| compound | symmetry | case | method | remark | result |
|---|---|---|---|---|---|
| Cd2OTe | Pnma | - | DFT (PBEsol) | without LO-TO splitting | maximum zone-center phonon frequency (no LO-TO splitting) 452 1/cm |
| Ti8Al2BiSb | P-1 | - | AM05 | - | electronic DOS in a window of about ±0.4 eV centered on the Fermi energy 0.934 states/eV per atom |
| Al2C3N6 | R-3c | - | DFT-LDA | - | me* 1.01 m₀ |
| Pd3In | Pm-3m | - | optB88-vdW | - | lowest optical-branch frequency at the BZ center (negative for an imaginary mode) 112.5 1/cm |
| ScNbCo4 | F-43m | -1% biaxial strain in the (110) plane | r2SCAN meta-GGA | - | electronic DOS in a window of about ±0.2 eV centered on the Fermi energy 1.224 states/eV per atom; strain energy per atom 3.087 meV atom⁻¹; average of the two in-plane principal stresses (tension taken as positive) -4.070 GPa |
| AlBaF6 | Fm-3m | - | WC | without LO-TO splitting | maximum zone-center phonon frequency (no LO-TO splitting) 579 1/cm |
| As2Mg | P21/m | - | HSE06 hybrid DFT | - | volume per atom 20.2 Å^3/atom |
| PbSb2O6-type calcium metaantimonate | P-31m | ε_biax = -3% in the (0001) plane | mBJ | doubtful | harmonic mean of the directional hole effective masses 5.162 m₀ |
| MgPt2Co | C2/m | - | HSE06 hybrid DFT | - | electronic DOS in a window of about ±0.4 eV centered on the Fermi energy 0.261 states/eV per atom; spin polarisation near the Fermi level -29.64 %; maximum atom-resolved spin moment 2.566 Bohr magnetons |
| Ca3O4Zn | Pm-3m | - | AM05 | - | heat of formation -2.61 eV per atom |
| GeK3Se3 | C2/m | -3.6% biaxial (010) strain at constant perpendicular cell length | r2SCAN meta-GGA | - | static relative permittivity 7.5 |
| BiCsLi4RbSb | Pmm2 | P = 2 GPa | vdW-DF2 | - | calculated band-gap energy 0.61 eV |
| Ti2TaMo3 | Cmmm | -1% uniaxial strain along [100] | DFT-LDA | - | calculated band-gap energy 0.00 eV |
| defect chalcopyrite zinc aluminum telluride | - | constrained to the CdAl2Te4 lattice | DFT-LDA | doubtful | me* 0.18 m₀ |
| BaCF | C2/m | +2.4% biaxial strain in the (001) plane | r2SCAN meta-GGA | - | a 7.899 Å; b-axis length 4.488 Å; lattice constant c 7.486 Å; mass density 4.229 g/cm³; mean nearest-neighbor separation 2.165 Å; shortest Ba–neighbor distance in the first coordination shell 2.621 Å |
| RbLiMg3O4 | Cm | - | HSE06 hybrid DFT | - | lowest optical-branch frequency at the BZ center (negative for an imaginary mode) 98.98 1/cm |
| GeLi2PbSe4 | I-42m | - | PET-OMat-S (machine-learned potential) | - | volume per atom 24.6 Å^3/atom |
| Cu2MgMo | P4/mmm | - | DFT (PBEsol) | - | mass density 7.401 g/cm³; mean nearest-neighbor separation 2.675 Å; a 2.722 Å; lattice constant c 7.488 Å; Cu-site bond length averaged over the 12 nearest neighbours 2.698 Å |
| CTiV | P3m1 | 1/1 superlattice | DFT (PBEsol) | - | volume per atom 11.6 Å^3/atom |
| AgBa2IO2 | R-3m | - | DFT (PBEsol) | doubtful | harmonic mean of the directional hole effective masses 2.385 m₀ |
| NaSr2LaSe4 | P2/m | -1.5% biaxial strain in the (001) plane | r2SCAN meta-GGA | - | distance from Se to its farthest first-shell neighbor 3.133 Å; (001) out-of-plane strain 1.183 % |
| Ba2H3Br | P-3m1 | - | r2SCAN meta-GGA | - | calculated min. direct gap 3.063 eV |
| BiSTe | C2/m | ε_[010] = +3.6%, uniaxial | PET-OMAD-S (machine-learned potential) | - | strain energy per atom 5.153 meV atom⁻¹; uniaxial stress (tension positive) 1.479 GPa |
| As3Sc4Te | Cmmm | - | PET-MAD-S 1.6 (machine-learned potential) | - | G_Hill 55.21 GPa; VRH Young's modulus 134.4 GPa; Poisson's ratio (Hill) 0.217; polycrystalline P-wave velocity 5.481 km/s; transverse acoustic velocity vT in polycrystalline form 3.293 km/s; Debye temperature from elastic constants 388.8 K |